Simulation summary

Within r2SCAN+rVV10, the (001) surface of FeGeAsO in P4/nmm (ending in Fe2O2 over As and, on the other side, ending in As over 2 Ge) is found to have an averaged surface energy E_surf of 0.20 J/m2 and an azimuthally averaged mean surface stress (tensile > 0) of 0.0 N/m.
The (001) surface of Mg5RhY in Cmcm (top layer Mg, then Mg and Mg and, on the other side, top layer Mg, then Mg and YRh) was studied in r2SCAN meta-GGA, where its averaged surface energy E_surf equals 0.96 J/m2 and its azimuthally averaged mean surface stress (tensile > 0) equals 0.4 N/m.
The (021) surface of Cu2S3Te in Cc (top layer a half layer of S, then Cu and S and, on the other side, top layer a half layer of S, then Cu) was studied in r2SCAN meta-GGA, where its averaged surface energy E_surf equals 0.27 J/m2 and its azimuthally averaged mean surface stress (tensile > 0) equals 0.1 N/m.
The (101) surface of Sc11Si10 in I4/mmm (top layer Sc, then Sc, Si and 2 Si and, on the other side, top layer Si, then 4 Sc) was studied in r2SCAN meta-GGA, where its averaged surface energy E_surf equals 1.50 J/m2 and its azimuthally averaged mean surface stress (tensile > 0) equals 1.1 N/m.
Within r2SCAN meta-GGA, the (101) surface of BeZnGe2As4 in I-4 (ending in half a plane of Zn over As) is found to have an averaged surface energy E_surf of 0.96 J/m2 and an azimuthally averaged mean surface stress (tensile > 0) of 1.2 N/m.
Within r2SCAN meta-GGA, the (10-10) surface of Zr9Mo4B in P63/mmc (ending in 2 Zr over 2 Zr and, on the other side, ending in 2 Zr over B) is found to have an averaged surface energy E_surf of 2.02 J/m2 and an azimuthally averaged mean surface stress (tensile > 0) of 0.8 N/m.
The (100) surface of P2SSe3Y6 in C2/m (top layer YPSe, then Y and, on the other side, top layer Y, then SeS) was studied in r2SCAN meta-GGA, where its averaged surface energy E_surf equals 0.69 J/m2 and its azimuthally averaged mean surface stress (tensile > 0) equals 1.5 N/m.
The (100) surface of GaHfIrRu in F-43m (top layer RuIr, then HfGa and, on the other side, top layer HfGa, then RuIr) was studied in r2SCAN meta-GGA, where its averaged surface energy E_surf equals 2.90 J/m2 and its azimuthally averaged mean surface stress (tensile > 0) equals 3.8 N/m.
Within r2SCAN meta-GGA, the (10-11) surface of Be17Nb2 in R-3m (top layer Be, then 4 Be and, on the other side, top layer Be, then 2 Be) is found to have an averaged surface energy E_surf of 2.69 J/m2 and an azimuthally averaged mean surface stress (tensile > 0) of 1.7 N/m.
Within r2SCAN meta-GGA, the (0001) surface of Ag2CuPt3 in P-3m1 (top layer Ag, then Pt and Ag and, on the other side, top layer Pt, then Cu) is found to have an averaged surface energy E_surf of 1.23 J/m2 and an azimuthally averaged mean surface stress (tensile > 0) of 3.2 N/m.
The (001) surface of Ge4La2Pd3Ru in P-4m2 (top layer La, then Ge and, on the other side, top layer Pd, then 2 Ge) was studied in r2SCAN meta-GGA, where its averaged surface energy E_surf equals 1.46 J/m2 and its azimuthally averaged mean surface stress (tensile > 0) equals 1.0 N/m.
The (001) surface of Ge3Se4 in C2/m (top layer a half layer of Se, then Ge) was studied in r2SCAN meta-GGA, where its averaged surface energy E_surf equals 0.20 J/m2 and its azimuthally averaged mean surface stress (tensile > 0) equals 0.3 N/m.
In experiments on Ta (bcc, Im-3m), the mean surface energy is 2.8 J/m². The (001) surface of β-Ta in P-421m (top layer 4 Ta, then 11 Ta and, on the other side, top layer 11 Ta, then 4 Ta) was studied in r2SCAN meta-GGA, where its averaged surface energy E_surf equals 2.90 J/m2 and its azimuthally averaged mean surface stress (tensile > 0) equals 3.2 N/m.
The (10-10) surface of TiCr3Al2C2 in P3m1 (ending in Al (out of Cr2Al) over TiCr (out of TiCrAl) and 2 C and, on the other side, ending in Al (out of TiCrAl) over 2 Cr (out of Cr2Al) and 2 C) was studied in r2SCAN meta-GGA, where its averaged surface energy E_surf equals 1.95 J/m2 and its azimuthally averaged mean surface stress (tensile > 0) equals 1.0 N/m.
Within r2SCAN meta-GGA, the (20-1) surface of As3Cr4 in Cm (top layer a half layer of Cr, then As and, on the other side, top layer a half layer of Cr, then CrAs) is found to have an averaged surface energy E_surf of 0.90 J/m2 and an azimuthally averaged mean surface stress (tensile > 0) of 0.6 N/m.
The (011) surface of Hf3Sb2Ti in Immm (top layer a half layer of Sb, then Ti and, on the other side, top layer a half layer of Sb, then Hf) was studied in r2SCAN meta-GGA, where its averaged surface energy E_surf equals 1.60 J/m2 and its azimuthally averaged mean surface stress (tensile > 0) equals 2.3 N/m.
Within r2SCAN meta-GGA, the (0001) surface of Fe7C3 in P63mc (ending in 4 Fe over 3 Fe and, on the other side, ending in 3 C over 3 Fe) is found to have an averaged surface energy E_surf of 2.16 J/m2 and an azimuthally averaged mean surface stress (tensile > 0) of -1.1 N/m.
Within r2SCAN meta-GGA, the (001) surface of NbSn2 in Fddd (top layer Sn, then Nb and, on the other side, top layer 2 Sn, then Sn) is found to have an averaged surface energy E_surf of 1.11 J/m2 and an azimuthally averaged mean surface stress (tensile > 0) of 1.2 N/m.
Within r2SCAN meta-GGA, the (101) surface of B4HoNi in I4/mmm (top layer 2 B, then 2 Ni and, on the other side, top layer NiB2, then Ho) is found to have an averaged surface energy E_surf of 2.66 J/m2 and an azimuthally averaged mean surface stress (tensile > 0) of 2.2 N/m.
Within r2SCAN meta-GGA, the (01-12) surface of Cu6Zn3As4S12 in R3 (ending in AsS over AsS and Cu and, on the other side, ending in CuS over CuS and Zn) is found to have an averaged surface energy E_surf of 0.47 J/m2 and an azimuthally averaged mean surface stress (tensile > 0) of 0.5 N/m.
The (001) surface of PdTi8Zn3 in P4/mmm (top layer Ti, then Ti and Pd and, on the other side, top layer Zn, then Ti, Ti, Zn, Ti and Ti) was studied in r2SCAN meta-GGA, where its averaged surface energy E_surf equals 1.85 J/m2 and its azimuthally averaged mean surface stress (tensile > 0) equals 2.6 N/m.
The (101) surface of BaBi2OSr3 in I4mm (top layer a half layer of SrO, then Sr and, on the other side, top layer a half layer of SrO, then Ba) was studied in r2SCAN+rVV10, where its averaged surface energy E_surf equals 0.80 J/m2 and its azimuthally averaged mean surface stress (tensile > 0) equals 0.3 N/m.
Within r2SCAN meta-GGA, the (100) surface of MnNb6Rh in Pm-3 (top layer Nb2Mn, then Nb and, on the other side, top layer Nb, then Nb2Rh) is found to have an averaged surface energy E_surf of 2.55 J/m2 and an azimuthally averaged mean surface stress (tensile > 0) of 2.7 N/m.
As measured, CSi (phase not stated) has a mean surface energy of 2.8 J/m² (ceramic). The (10-11) surface of 57R-CSi (top layer CSi, then CSi, CSi and Si2C2) was studied in r2SCAN meta-GGA, where its averaged surface energy E_surf equals 3.69 J/m2 and its azimuthally averaged mean surface stress (tensile > 0) equals -0.7 N/m.
The (0001) surface of Cu4S16Ti7 in R3m (top layer a half layer of Cu, then Cu, 4 S, 3 Ti, 4 S and Cu and, on the other side, top layer a half layer of Cu, then Cu, 4 S, 3 Ti, 4 S and Ti) was studied in r2SCAN meta-GGA, where its averaged surface energy E_surf equals 0.34 J/m2 and its azimuthally averaged mean surface stress (tensile > 0) equals -1.1 N/m.
Within r2SCAN meta-GGA, the (101) surface of GeNi3 in I4/mmm (top layer Ge, then Ni and, on the other side, top layer Ni, then Ni and Ni) is found to have an averaged surface energy E_surf of 2.21 J/m2 and an azimuthally averaged mean surface stress (tensile > 0) of 1.8 N/m.
Within r2SCAN meta-GGA, the (111) surface of Ni2Zr in Fd-3m (top layer 3 Ni, then Zr and, on the other side, top layer Zr, then Ni) is found to have an averaged surface energy E_surf of 2.13 J/m2 and an azimuthally averaged mean surface stress (tensile > 0) of 1.7 N/m.
The (001) surface of MoNb3O8 in Cm (top layer O, then O and NbMoO and, on the other side, top layer O, then O and O) was studied in r2SCAN meta-GGA, where its averaged surface energy E_surf equals 0.82 J/m2 and its azimuthally averaged mean surface stress (tensile > 0) equals 2.6 N/m.
Within r2SCAN meta-GGA, the (110) surface of AsPSiZn in I212121 (top layer ZnSiAs2, then ZnSiP2 and, on the other side, top layer ZnSiP2, then ZnSiAs2) is found to have an averaged surface energy E_surf of 0.86 J/m2, an offset of the empty surface band minimum below the bulk CBM of 0.59 eV and an azimuthally averaged mean surface stress (tensile > 0) of 0.8 N/m.
The (11-21) surface of Mg3Pd2RuSn3 in P-62m (top layer Ru, then Sn and, on the other side, top layer 2 Pd, then 2 Mg) was studied in r2SCAN meta-GGA, where its averaged surface energy E_surf equals 0.93 J/m2 and its azimuthally averaged mean surface stress (tensile > 0) equals 1.4 N/m.
Within r2SCAN+rVV10, the (01-12) surface of Sn3Te4 in R-3m (top layer 2 Te, then Sn and, on the other side, top layer Sn, then 2 Te) is found to have an averaged surface energy E_surf of 0.44 J/m2 and an azimuthally averaged mean surface stress (tensile > 0) of 0.4 N/m.
The (20-1) surface of Zn(N3)2 in C2 (ending in half a plane of N over N) was studied in r2SCAN meta-GGA, where its averaged surface energy E_surf equals 0.27 J/m2 and its azimuthally averaged mean surface stress (tensile > 0) equals 0.4 N/m.